DFT results

Na3SbO4 (P2/c, no. 13), at 600 K | r²SCAN | lattice thermal conductivity along the a axis within a single 100 nm grain: 1.6 W/m-K | b-axis κph within one 100 nm crystallite: 1.3 W/m-K | lattice thermal conductivity along the c axis within a single 100 nm grain: 1.9 W/m-K